Simulation summary

When ScAlF6 in Fm-3m is calculated with derived from r²SCAN, and from the RPA on the lowest face (on RPBE's orbitals, with r²SCAN's relaxation), the Griffith critical stress intensity factor from the random-phase approximation is 0.47 MPa √m.